DFT results

crystal & symmetry & system & functional & remark & result \\
\hline
hafnium adatom on copper (100) & - & - & transition-state theory on r2SCAN+rVV10 & this method missed its lab check on barriers; the prefactor is assumed, and may be tenfold off & atomic exchange rate per path, adatom with surface atom, at 25 °C 0.93 s⁻¹; atomic exchange rate per path, adatom with surface atom, at 100 °C 270 s⁻¹; atomic exchange rate per path, adatom with surface atom, at 250 °C 180000 s⁻¹; atomic exchange rate per path, adatom with surface atom, at 400 °C 6.5e+06 s⁻¹ \\
CHCHCHCHC* → CCHCHCHC* + H* on Co(0001) & - & - & rev-vdW-DF2 & not checked against measurements & reaction energy E_rxn, non-interacting separate adsorbates -0.33 eV \\
an isolated pair of neutral K and Bi atoms & - & lowest electronic state found, classical scattering by the repulsive part of the potential, K striking Bi at rest, by laboratory energy & scalar-relativistic r2SCAN & not checked against measurements & Sn(E = 119 eV) 163 eV Å²; Sn(E = 356 eV) 292 eV Å²; Sn(E = 1187 eV) 511 eV Å²; Sn(E = 3561 eV) 786 eV Å² \\
protonolysis reaction BCl₃(g) + (CH₃)₂NNH₂(g) → BCl₂NHN(CH₃)₂(g) + HCl(g) & - & - & ωB97M-V//ωB97X-D3(BJ) & this method missed its lab check on activation energies & enthalpy of the singlet transition state relative to the separated reactants at 298 K 9.3 kJ/mol \\
third transition state for Si–N bond cleavage by aqueous HF in the silicon nitride cluster model Si(OH)₃-NHSiF₃ & - & 3 further explicit waters, etchant at 1 mol/L, associative path; at this point: Si-N breaks & B3LYP-D4/C-PCM & - & Si-N bond distance (bond to the leaving group) 2.294 Å; unsigned wavenumber of the imaginary mode 102 cm-1 \\
WF₆ on Si-terminated tetragonal WSi₂(112) & - & - & r2SCAN+rVV10//rev-vdW-DF2 & the same calculation in rev-vdW-DF2 missed its lab check on binding energies & adsorption free energy in the harmonic approximation at 200 °C and 10 Pa -0.30 eV; adsorption free energy in the harmonic approximation at 300 °C and 10 Pa -0.08 eV; adsorption free energy in the harmonic approximation at 400 °C and 10 Pa 0.15 eV \\
gaseous TeI4 & - & name: tellurium tetraiodide & ωB97M-V without VV10//ωB97X-D3(BJ) & - & net dipole moment 1.07 D \\
aqueous cleavage of the Si-O bond of Si(OSi(OH)3)F2-OSi(OH)3 (a cluster model of SiO2) by F⁻ & - & associative pathway, 3 additional explicit waters, etchant concentration 1 mol/L & r2SCAN-D4/SMD//B3LYP-D4 & this method missed its lab check; in ωB97M-V/SMD it lies below a neighboring minimum, so is no barrier from that side & free energy of the H-transfer transition state TS4 relative to the isolated reactants at 25 °C 11.3 kJ/mol; ΔG of TS5 (Si–O cleavage) vs. separated reactants at 25 °C 15.1 kJ/mol \\
non-crystalline Si₃N₄ with 4.3 surface NH₂ and 4.3 surface NH per square nanometer & - & Mo(CO)6 adsorbed on a full inhibitor layer of butylamine (bound by BuNH2 → C4H11N*; 1.7 per nm²), slab cell with a surface area of 1.16 nm² & optB88-vdW//r2SCAN+rVV10 & not checked against measurements; one patch of a glass that a learned potential made; the slab has a lower form & E_ads of the molecule (negative = bound) -0.78 eV \\
hexagonal HfB₂ & - & after r2SCAN structural relaxation & LAK + Boltzmann transport with a constant relaxation time & the same calculation in r2SCAN missed its lab check on Hall coefficients for a constant mean free path & ordinary Hall effect (OHE) coefficient in a weak a-axis magnetic field at 295 K (negative for electrons) -18.3 ×10⁻¹⁰ m³/C; RH (ordinary, B → 0, B ∥ c, T = 295 K, negative if electron-like) -10.5 ×10⁻¹⁰ m³/C; orientation-averaged normal Hall coefficient at 295 K (low field, negative for n-type conduction) -15.7 ×10⁻¹⁰ m³/C \\
single Li atom on suspended single-layer InSe with one V_Se in the top face & - & relaxed adsorption configuration, approached from below & r2SCAN+rVV10 & this method missed its lab check & height above the mid-plane of the sheet -3.87 Å \\
gaseous Rh(dmae) & - & name: (2-dimethylaminoethoxo)rhodium & r2SCAN-D4//ωB97X-D3(BJ) & a ground state's spin is unsure & triplet energy relative to the singlet (without ZPE) 0.00 eV \\
gas-phase DEA pathway of SiCl(NH₂)₃ with SiCl(NH₂)₂⁻ as the ionic fragment and NH₂ as the neutral fragment & - & - & CCSD(T)//ωB97X-D3(BJ) & not checked against measurements & minimum energy thermochemically required for the reaction at 0 K 3.20 eV \\
monoclinic HfO₂ & - & interstitial silver atom (Agᵢ) & r2SCAN with HSE06 band edges & a lower state may be missing; less sure for a partly filled d or f shell; the carriers may be the host's own; an unsure finite-size correction; the host's gap may be too narrow & charge-state transition level (+3/+2) referenced to the VBM 1.21 eV; charge-state transition level (+3/+2) under the CBM 4.48 eV \\
near-interface Si DB (back bonds to 2 Si + 1 O) in HfO₂/SiO₂/Si(001) model 2 & - & 0.5 Å into the Si from interface 4, the lower (001) face of Si against SiO2, total charge 0, reaction: Si• + H2 → Si-H + H & HSE06 + transition-state theory with a kT/h prefactor & one path at one site in one model; the released atom ends up bonded, not free; this method missed its lab check & log10 of the ZPE-corrected forward rate constant in s⁻¹ at 125 °C 1.8; log10 of the ZPE-corrected forward rate constant in s⁻¹ at 400 °C 6.6; base-10 logarithm of the reverse rate constant (s⁻¹) including zero-point energy at 125 °C 0.0; base-10 logarithm of the reverse rate constant (s⁻¹) including zero-point energy at 400 °C 5.5 \\
InN & P6₃mc, #186 & substitutional S solute on the N site at the (0001) deformation fault (I2), q = +1 & r2SCAN & not checked against measurements & dopant segregation energy at the site closest to the fault plane, taken from the side of the polar fault with the lower dopant energy, negative values meaning segregation is favored -0.014 eV; dopant segregation energy at the most favorable site near the fault, taken from the side of the polar fault with the lower dopant energy, negative values meaning segregation is favored -0.033 eV \\
4H-SiC & P63mc & C on Si's site next to interstitial C, 4H polytype, charge +1, Cs symmetry, local vibrational mode: the 4th highest of 7 & r2SCAN & may lie within the host's longitudinal optical band & fractional contribution to the mode's kinetic energy from one C neighbor 1.48 Å from the defect C (top contributor of 2 such neighbors) 0.26; mode localisation by kinetic energy fraction on the more weakly participating of 2 C neighbours 1.48 Å from the defect's C 0.21; KE(C)/KE(mode) for one of the defect's two C atoms 0.15; mode kinetic energy fraction on the second of the defect's two C atoms 0.14; fractional contribution to the mode's kinetic energy from one C neighbor 1.52 Å from the defect C (top contributor of 2 such neighbors) 0.07; mode localisation by kinetic energy fraction on the more weakly participating of 2 C neighbours 1.52 Å from the defect's C 0.07 \\
YRu3B2 & P6/mmm & r2SCAN structure & LAK + Boltzmann transport with a constant mean free path & not checked against measurements & Δρ⊥/ρ0 (orbital, averaged over three axes, Bλ = 100 T·nm) 1.6 %; Δρ⊥/ρ0 (orbital, averaged over three axes, Bλ = 1000 T·nm) 38 %; ordinary (orbital) longitudinal magnetoresistance averaged over three axes at a field–mean-free-path product of 100 T nm 0.81 %; ordinary (orbital) longitudinal magnetoresistance averaged over three axes at a field–mean-free-path product of 1000 T nm 16 % \\
dipolar dissociation (DD) channel e⁻ + SnFBr₂ → F⁻ + [SnBr₂]⁺ + e⁻ (gas phase) & - & - & CCSD(T)//ωB97X-D3(BJ) & not checked against measurements & minimum energy thermochemically required for the reaction at 0 K 9.16 eV \\
gaseous PhCN & - & name: benzonitrile & CCSD(T)//ωB97X-D3(BJ) & - & IP_vert 9.91 eV; adiabatic ionization energy (AIE) 9.71 eV; EA_adiab 0.03 eV \\
gas-phase reaction BiH2(iBu) → BiH + isobutane & - & - & ωB97M(2)//PBE0-D3(BJ) & not checked against measurements; spin-orbit coupling is treated only roughly & heat of reaction at 298 K (ΔH, negative if exothermic) -23.4 kJ/mol \\
monoclinic (P21/c) HfO2 with Gd on 6.25% of the cation sites and Nb on 6.25% of the cation sites & - & stress-free, one quasi-random Hf28Gd2Nb2O64 cell & PBEsol & not checked against measurements & tr(ε∞)/3 5.07 \\
electron-induced loss of a singly charged oxygen cation from gas-phase V(O)H₂ leaving neutral VH₂ and 2 free electrons & - & - & r2SCAN-D4//ωB97X-D3(BJ) & not checked against measurements & minimum energy thermochemically required for the reaction at 0 K 20.32 eV \\
normal In-O bond near the amorphous SiO₂/amorphous InGaZnO₄ interface (model 2) & - & 0.4 Å into the amorphous SiO2 from interface 1, total charge 0, reaction: In-O + H2O → In-OH + H-O & RPBE & one path at one site in one model; the bonds that change differ from those named; an end point may not be fully relaxed; not checked against measurements & saddle-point energy relative to the neutral site and H₂O at infinite separation 2.42 eV \\
reaction Ru(CH2CHCHCH2)(PhEt)* → Ru(CH2CHCHCH2)* + PhEt* on Ru(0001) precovered with 7.5 NH per nm² & - & 1.59 nm² cell, PhEt: ethylbenzene & harmonic transition-state theory on RPBE//rev-vdW-DF2 & the saddle is mainly another motion than the bond's breaking; may be too fast, as any rise to the separated fragments isn't counted; the reactant is unbound in this method, so this means little & log10 of the rate constant of the forward reaction in s⁻¹ at 200 °C 8.0; log10 of the rate constant of the forward reaction in s⁻¹ at 300 °C 9.0; log10 of the rate constant of the forward reaction in s⁻¹ at 400 °C 9.7 \\
the reaction CHCC* + O* → CCC* + OH* on Mo(111) & - & - & harmonic transition-state theory on RPBE//rev-vdW-DF2 & - & log10 k_fwd (s⁻¹ per site, unit coverages) at 200 °C 0.2; log10 k_fwd (s⁻¹ per site, unit coverages) at 300 °C 2.5; log10 k_fwd (s⁻¹ per site, unit coverages) at 400 °C 4.1; common logarithm of the rate constant of the back reaction in s⁻¹ per site, at 300 °C and unit coverages 11.1 \\
an isolated pair of neutral Sr and Mo atoms & - & lowest electronic state found, relative to the separate atoms & scalar-relativistic PBE0 & not checked against measurements & interaction energy ΔE_int at 2.4 Å 0.798 eV; interaction energy ΔE_int at 2.6 Å 0.481 eV; interaction energy ΔE_int at 2.8 Å -0.049 eV; interaction energy ΔE_int at 3 Å -0.344 eV \\
the reaction cyclo[CH(SiH2)CHCHCHCH]* → (Cp)* + SiH2* on Si-terminated IrSi(011) (axes b < a < c) & - & - & rev-vdW-DF2 & not checked against measurements & reaction energy E_rxn, non-interacting separate adsorbates 0.32 eV \\
α-quartz SiO₂ & P3₂21, #154 & platinum substitutional on silicon (PtSi), total magnetic moment 1 μB for q = +1 and 2 μB for q = 0 & HISS & the spin is unsure; a lower electronic state was found; such barriers missed their lab check, and real ones can be far lower & Marcus hole-capture barrier, q = 0 0.04 eV \\
amorphous InGaZnO4 (cooled at 270 K/ps) & - & Ga atom (bonded to 5 O at 1.82 to 2.08 Å), defect-free, quenched sample 5 & HSE06 on r2SCAN geometries & such values missed their lab check; a learned potential made the glass & ⁷¹Ga quadrupole coupling constant (C_Q) -16.1 MHz \\
germanium (100)-(2×1) surface with one OH group and one hydrogen atom per dimer and the groups lined up on one side of the row & - & band of the O-H stretch of hydrogen-bonded OH bonded to Ge (one mode per cell) at the reacting site after the step O-H* + Hf(NEtMe)4 → O-Hf(NEtMe)3* + HNEtMe, A_cell = 1.3 nm² & rev-vdW-DF2 & the product may have lower forms & avg. bond length (stretching bonds) 1.001 Å \\
F-43m InP host with silicon incorporated at 3.12% of the indium lattice positions (6.1×10²⁰ cm⁻³) & - & ordered doping with neutral centers, lattice parameters constrained to undoped r2SCAN+rVV10 values, excluding spin-orbit coupling & LAK on r2SCAN geometries & not checked against measurements; the sampled k-points may miss some valleys & Fermi level referenced to the CBM in the charged, jellium-compensated undoped cell with as many conduction electrons 0.817 eV \\